Calculated properties

formula, space group, system, theory, remark, result
OH-terminated 4H-SiC(0001) (one OH per surface Si atom), -, "N atom (in C6H18N3Ti; bonded to 2 C and Ti; one of 3 alike) of the adsorbed product of the step O-H* + Ti(NMe2)4 → O-Ti(NMe2)3* + HNMe2, coverage 1.02 per nm²", PBEsol ΔSCF on r²SCAN+rVV10 geometries, "its lab check passed, but had no case like this; an idealized termination; the product may have lower forms", "N 1s BE (vs. E_vac of the adsorbate-free surface, one-point calibration to experiment) 402.95 eV"
water-induced Si–N bond scission in aqueous SiF3-NHCH3 (a molecular model of SiCN), -, "3 further explicit waters, in pure water, associative path", DLPNO-CCSD(T)/CBS//B3LYP-D4 plus ωB97M-V/SMD solvation, this method missed its lab check; ωB97M-V's Si-N barriers are far below those from measured etch rates, "free energy of activation ΔG_act (25 °C, max. rise from reactants or any prior minimum) 48.9 kJ/mol; common logarithm of the transition-state theory (TST) rate per bond per second in pure water at 25 °C 4.2"
baddeleyite (zirconium oxide), -, "niobium incorporated on the zirconium sublattice neighboring an interstitial fluorine atom, charge -2, spin 1, about C1 symmetry, nucleus: Nb with 7 O at 2.07 to 2.35 Å, part of the defect and with the most spin", PBEsol on HSE06 geometries, "transition-metal guests' couplings missed their lab check; the orbital term is left out, and may be large", anisotropic hyperfine constant b of ⁹³Nb (A∥ = a + 2b) 16.1 MHz
cadmium(II) telluride, -, germanium incorporated on the tellurium sublattice, DFT-HSE06, "spin-orbit coupling matters here, and is left out", E(+2/0) - E_VBM 0.44 eV; E_CBM - E(+2/0) 1.13 eV; E(0/-1) - E_VBM 0.74 eV; E_CBM - E(0/-1) 0.84 eV
the aqueous cleavage of the Si-F bond of Si(OH)3-F by water, -, "6 further explicit waters, in pure water, associative path", ωB97M-V/C-PCM//B3LYP-D4, this method missed its lab check, "free energy of activation ΔG_act (25 °C, max. rise from reactants or any prior minimum) 72.8 kJ/mol; common logarithm of the transition-state theory (TST) rate per bond per second in pure water at 25 °C 0.0"
interstitial O near the interface of SiO2 on Si(001) (model 3), -, "2.4 Å into the amorphous SiO2 from interface 1, bonded to 2 Si at charge 0, bonded to 2 Si at charge -2, Fermi level at the VBM of Si, against O2 molecules", DFT-HSE06, one site in one model; the defect moves or rebonds away from this site; not checked against measurements, formation energy (q = 0) 1.26 eV
ZrSiO4, I41/amd, "P on Si's site next to a vacancy of Zr, in its lowest form at each charge", DFT-r2SCAN, not checked against measurements, "trace of the relaxation volume tensor for q = -3, E_F at the VBM 8.0 Å^3; relaxation volume ΔV_rel of the -3 charge state, Fermi energy at the conduction band edge -5.2 Å^3; dE_f/dε_∥ ((001) biaxial strain, tension positive, charge state -3, E_F = E_VBM) -125 meV/%; strain derivative of the defect formation energy for uniaxial stress along [100] (tensile strain positive), charge state -3, E_F at the VBM, minimum over defect orientations -79 meV/%; formation energy change per unit tensile strain under [100] uniaxial stress, highest value over orientations, q = -3, E_F at the valence band maximum -40 meV/%"
acetylacetonate deligation of adsorbed Al(acac)(CH3)2 to Al(CH3)2* + acac* on the Rh(100) surface, -, acac: acetylacetonate, RPBE//rev-vdW-DF2, this method puts whole depositions too far uphill, reaction energy at infinite separation of the adsorbed species 0.61 eV
AlCl3* on Al/Rh-terminated RhAl(110) precovered with 3.0 CH2CHCH2/nm², -, 1.01 nm² cell, r²SCAN+rVV10//rev-vdW-DF2, the same calculation in rev-vdW-DF2 missed its lab check on clean surfaces, energy of adsorption (negative = exothermic) -2.56 eV
cobalt monosilicide, P213, "migration of the iodine interstitial, at rest I takes a site of Si and pushes that atom out, at the highest saddle for diffusion in three dimensions, I next to 4 Co and 2 Si, host Co/Si displaced off the lattice sites", DFT-r2SCAN, "rough, from a coarse k-mesh", defect relaxation volume 38.2 Å^3
a free-standing (-111) film of 6 cation layers cut from monoclinic (P21/c) ZrO2, -, "bare, doped with 1 Ce for Zr per 44 Å² cell, dopants in the outermost cation layer", LDA on r²SCAN+rVV10 geometries, not checked against measurements, "ΔE_sol per Ce, C1 CeO2 → m-ZrO2 -0.146 eV per Ce; ΔE_vac(doped) − ΔE_vac(undoped) with ΔE_vac taken as dopant-side face minus far face -0.37 eV"
indium(III) phosphide, -, "phosphorus-on-indium antisite neighboring a phosphorus-on-indium antisite, charge 0, C1 symmetry, local vibrational mode: the 3rd highest of 15 found about its light atoms", PBEsol at r²SCAN's lattice, further local modes may be missing, harmonic wavenumber for a supercell of 64 lattice sites with single-k-point sampling 357 cm⁻¹
dissociation of cyclic CH(SiI2)CHCHCHCH* into (Cp)* + SiI2* on Si-terminated Mo5Si3(110), -, -, harmonic transition-state theory on RPBE//rev-vdW-DF2, -, log10(k_f/s⁻¹) at 200 °C 4.2; log10(k_f/s⁻¹) at 300 °C 5.8; log10(k_f/s⁻¹) at 400 °C 7.0; log10 of the backward rate constant in site⁻¹ s⁻¹ at 300 °C and unit coverages 6.5
amorphous Ga-Zn-O with Ga:Zn = 1:5, -, "O atom (bonded to 4 Zn; 2.89 Å from the defect) at an O vacancy holding two H (charge 0; as two H on metals; the missing O was bonded to 2 Ga and 1 Zn; nearest metals Ga at 1.8 Å, Zn at 2.0 Å, Ga at 2.8 Å, Zn at 3.2 Å and Zn at 3.3 Å)", LAK on r²SCAN geometries, "such values missed their lab check; a learned potential made the glass; includes a lasting rearrangement of the glass; the sign means little, as η is near 1", ¹⁷O C_Q 1.11 MHz
H/Si(111) (initially one H atop each surface Si) with 3.5 × 10¹⁴ cm⁻² of added HF, -, "recoil ejection of H from the surface, kick along the outward normal to the H atom, which has 1 H-Si bond to the surface and is outermost, 1.15 nm² cell at 0 K, one trajectory after a recoil of 4.511 eV", r²SCAN molecular dynamics, -, displacement of H along the outward surface normal after 1.87 fs 0.54 Å; displacement of H along the outward surface normal after 4.01 fs 1.06 Å; displacement of H along the outward surface normal after 6.72 fs 1.56 Å; displacement of H along the outward surface normal after 10.25 fs 2.02 Å; displacement of H along the outward surface normal after 16.19 fs 2.56 Å
anatase titania, -, "titanium vacancy, net spin 1 μB at charge -3 and 0 μB at charge -4", DFT-HSE06, one charge is never the lowest (negative U), "mass-weighted lattice relaxation ΔQ between the -3 and -4 charge states 2.32 amu^½ Å; max. atomic displacement, -3/-4 0.19 Å"
"the aqueous conversion of [Hf(C3H6NO3)(OH)3(H2O)] (distorted octahedral, singlet, ligand bound by 1 alcohol O and 1 carboxyl O, protonated at amine N) to [Hf(C3H6NO3)(OH)3(H2O)] (octahedral, singlet, ligand bound by 1 amine N and 1 carboxyl O, protonated at alcohol O)", -, "ligand, in any protonation state: L-serinate", LC-ωPBE-D3(BJ)/SMD//B3LYP-D4 with no outer waters, not checked against measurements, "standard Gibbs energy change (ΔG°, 25 °C) -18.0 kJ/mol"
gas-phase reaction CH3CH2NH2 → C2H4 + NH3, -, -, RPBE//PBE0-D3(BJ), the same calculation in ωB97M-V missed its lab check on main-group barriers, Eyring activation enthalpy at 298 K (single step) 254.5 kJ/mol
"CH3N(CH3)CH2CH2NCH3 adsorbate on Ni2Al3(10-11), Al-terminated", -, -, RPBE//rev-vdW-DF2, the same calculation in rev-vdW-DF2 missed its lab check, "ΔE_form with CH4, NH3 and H2 gases as the energy reference 5.23 eV"
"orthorhombic Hf0.5Zr0.5O2 (space group Pbca, antipolar)", -, "clamped to the polar phase's (101) plane at -3% biaxial strain, in its own lowest orientation, one quasi-random Hf16Zr16O64 cell", r²SCAN+rVV10, -, "unit-cell volume per cation site 32.24 Å^3; average in-plane normal stress, (σ_1 + σ_2)/2, tension positive -11.9 GPa"
amorphous In-Ga-O with In:Ga = 1:5, -, "O atom (bonded to 3 Ga; to 1 In and 2 Ga without the defect; 2.00 Å from the defect) at an O vacancy with one H 3.0 Å away (charge -1; as H on metal; the missing O was bonded to 3 Ga; the metals nearest to the vacant site are Ga at 1.4 Å, Ga at 1.7 Å, Ga at 2.2 Å, Ga at 3.5 Å and Ga at 3.5 Å)", DFT-r2SCAN, "such values missed their lab check; a learned potential made the glass; metals trap two of the electrons, and in HSE06 such forms are almost never as stable as charge +1; includes a lasting rearrangement of the glass; the sign means little, as η is near 1", ¹⁷O C_Q 4.30 MHz; asymmetry parameter η of the electric field gradient tensor 0.95
amorphous In-Zn-O with In:Zn = 5:1, -, "In atom (bonded to 6 O; 3.90 Å from the defect) at interstitial H (charge -1; as H on metal; nearest metals In at 1.7 Å, In at 2.5 Å, In at 3.1 Å, In at 3.3 Å and In at 3.4 Å)", DFT-r2SCAN, "such values missed their lab check, which had only other elements; a learned potential made the glass; usually not the lowest form at this charge; includes a lasting rearrangement of the glass", ¹¹⁵In NQCC (C_Q) -297 MHz; asymmetry parameter η of the electric field gradient tensor 0.61
P(CH3)3 adsorbed on Al/Cu-terminated η2-CuAl (001) (b < c < a axis convention), -, -, detailed balance with unit sticking on optB88-vdW//rev-vdW-DF2, the same calculation in rev-vdW-DF2 missed its lab check on binding energies, log10 of the rate constant for desorption in s⁻¹ at 200 °C 2.0; log10 of the rate constant for desorption in s⁻¹ at 300 °C 4.5; log10 of the rate constant for desorption in s⁻¹ at 400 °C 6.1
"shorted FeCAP made of (001)-oriented Pca21 Hf0.5Zr0.5O2 and (111)-oriented, tantalum-terminated TaN electrodes", -, "8 cation planes thick, ordered alloy, rock-salt TaN strained to fit the film, abrupt single-domain model, polarization counted from cubic fluorite, with 1/2 H added for each outermost cation at its top interface, polarized toward the top interface, at the interface that the polarization points toward", r²SCAN+rVV10, not checked against measurements; an electrode reconstructed, "N_contacts/A for H(film)–Ta(electrode) 3.8 per nm²; minimum d(H–Ta) across the interface (film H, electrode Ta) 1.81 Å; mean interfacial bond length between film H and electrode Ta 1.86 Å; N_contacts/A for O(film)–Ta(electrode) 11.4 per nm²; minimum d(O–Ta) across the interface (film O, electrode Ta) 2.01 Å; mean interfacial bond length between film O and electrode Ta 2.15 Å"
"Rh(Me-amd)(CO)2 + H2S → RhH(Me-amd)(SH)(CO)2 (oxidative addition, gas phase)", -, "Me-amd: N,N'-dimethylacetamidinate", transition-state theory with Eckart tunneling on ωB97M-V//ωB97X-D3(BJ), this method missed its lab check on rates; may be far slower at low pressure, log10(k_∞/k_coll) at 100 °C -14.8; log10(k_∞/k_coll) at 200 °C -12.6; log10(k_∞/k_coll) at 300 °C -11.2; log10(k_∞/k_coll) at 400 °C -10.1
bare (100)-oriented TiN surface, -, "ordered monolayer of the alkyne C12H5F17 (R-C≡CH → RCC* + ½ H2, R = 1H,1H,2H,2H-perfluorodecyl), 3.74 molecules per nm², 2 per cell", optB88-vdW on rev-vdW-DF2 geometries, not checked against measurements; noisy by about 0.05 eV, work function of the unfunctionalized surface 3.19 eV
monoclinic hafnium dioxide, P21/c, "lutetium incorporated on the hafnium sublattice neighboring lutetium incorporated on the hafnium sublattice, net spin 1 μB at charge +1 and 0 μB at charge 0", HSE06 + one-dimensional multiphonon theory, "the host also self-traps holes; from an extrapolated curve; near or past the s-wave limit, so it only shows fast capture; such values missed their lab check badly, and real capture can be far faster", "direct multiphonon hole capture cross-section at 300 K, charge state 0 5.1e-15 cm²; direct multiphonon hole capture cross-section at 450 K, charge state 0 7.2e-15 cm²; hole capture coefficient C_p at 300 K by direct multiphonon capture, initial charge state 0 3.4e-08 cm³/s; E_a of the hole-capture cross-section σ_p(T) around 300 K (initial charge state q = 0) 0.02 eV"
sublimation Ga2(C9H14N2)2(Me)2(s) → Ga2(C9H14N2)2(Me)2(g) (C9H14N2 has SMILES CC(C)(C)[N-]Cc1ccc[n-]1), -, "molecular crystal, space group C2/c, 4 formula units per primitive cell, hypothetical packing copied from the Al analogue", PBE0-D4//rev-vdW-DF2, the same calculation in rev-vdW-DF2 missed its lab check on differences between like compounds, "static sublimation energy without vibrational contributions 145.6 kJ/mol; subl. enthalpy (298 K, ΔE_static − 2RT approximation) 140.6 kJ/mol; D4 London dispersion contribution to the sublimation energy (no vibrations) 140.6 kJ/mol"
C substituting for O together with added H near the amorphous SiO2/amorphous InGaZnO4 interface (structural model 2), -, 1.9 Å into the amorphous InGaZnO4 from interface 1, TASK, one site in one model; one charge is only metastable; the passivant doesn't stay bonded at the defect; includes a wider rearrangement of the stack; an unsure charge correction; its depth differs with its charge; the same calculation in HSE06 missed its lab check, +5/+4 trap level above the valence band edge of amorphous InGaZnO4 3.91 eV
ordered ZnSe0.25S0.75, P-43m, "tin incorporated on the sulfur sublattice, an ordered alloy", DFT-HSE06, -, no-phonon line energy for electron trapping by the defect in charge state +1 1.71 eV; relaxation energy for electron capture in charge state +1 0.55 eV; average phonon energy ⟨ħω⟩ for electron trapping at a defect of charge +1 21 meV; lower bound to the Huang-Rhys S factor for electron capture at a centre in charge state +1 26.5; classical barrier for nonradiative electron capture in the +1 charge state 0.60 eV; peak photon energy emitted if electron capture by the +1 charge state is radiative 1.16 eV
reaction NiCp(NO)* → Ni(cyclo[CCHCHCHCH])(NO)* + H* on Si-terminated NiSi2(111) precovered with 15.6 Ni per nm², -, 1.15 nm² cell, RPBE//rev-vdW-DF2, it binds differently on the clean surface, "transition-state energy relative to that on the clean surface, both referenced to the gas phase -1.31 eV"
amorphous SiO2 with 4.1 OH/nm², -, "reaction O-H* + O-PCl2* → (O)2PCl* + HCl (later ligand exchange; following O-H* + PCl3 → O-PCl2* + HCl; the grafted P is bonded to one O of the surface), 1.45 nm² cell", r²SCAN+rVV10, one patch of a glass that a learned potential made, lower bound on the imaginary vibrational wavenumber of the transition state 79 cm⁻¹